Simulation summary

* AgCdSbS4 in C2, C2 order: MACE-MPA-0 (machine-learned potential) (remark: doubtful: it relaxed to a cell whose proportions differ from the given one's by over 8%) arithmetic mean of the Voigt and Reuss shear moduli 6.40 GPa, Young's modulus (Voigt–Reuss–Hill average) 16.67 GPa, highest phonon frequency at q = 0 for the cell used in the calculation 347.5 1/cm, energy relative to the I-4 ordering 153.9 meV per atom, Poisson's ratio (Hill) 0.302, longitudinal wave velocity of the polycrystalline aggregate 2.324 km s⁻¹
* intermetallic Mg2Fe3In in R-3m, no. 166: PET-OMat-S (machine-learned potential) arithmetic mean of the Voigt and Reuss shear moduli 42.87 GPa, Young's modulus (Voigt–Reuss–Hill average) 110.1 GPa, elastic stiffness constant C11 147.3 GPa, elastic stiffness constant C12 65.39 GPa, elastic stiffness constant C13 51.34 GPa, elastic stiffness constant C33 134.7 GPa
* cadmium mercury zinc selenide CdHg2Zn2Se5 in R3m, no. 160: PET-OMat-S (machine-learned potential) arithmetic mean of the Voigt and Reuss shear moduli 17.87 GPa, Young's modulus (Voigt–Reuss–Hill average) 47.52 GPa, elastic stiffness constant C11 68.79 GPa, elastic stiffness constant C12 35.17 GPa, elastic stiffness constant C13 31.49 GPa, elastic stiffness constant C33 85.66 GPa
* intermetallic Cr3RuAl4 in P4/mmm, no. 123: PET-OMat-S (machine-learned potential) arithmetic mean of the Voigt and Reuss shear moduli 84.72 GPa, Young's modulus (Voigt–Reuss–Hill average) 207.4 GPa, elastic stiffness constant C11 200.9 GPa, elastic stiffness constant C12 92.39 GPa, elastic stiffness constant C13 87.23 GPa, elastic stiffness constant C33 193.9 GPa